{"formula": "InGaZnO4 (amorphous, low density, 4.75 g/cm³)", "case": "Zn atom (bonded to 4 O; 3.96 Å from the defect) at interstitial H (charge -1; as a hydroxyl; nearest metals Zn at 2.4 Å, In at 2.6 Å, In at 2.6 Å, In at 2.9 Å and Zn at 3.2 Å)", "xc": "DFT (r2SCAN)", "remark": "such values missed their lab check; a learned potential made the glass; it may ionize in a larger cell; metals trap two of the electrons, and in HSE06 such forms are almost never as stable as charge +1", "nuclear quadrupole coupling constant C_Q of ⁶⁷Zn [MHz]": 18.0, "EFG asymmetry parameter η": 0.85}